tetragonal MgPd6Ga in P4/mmm by PBEsol -> K0 168 GPa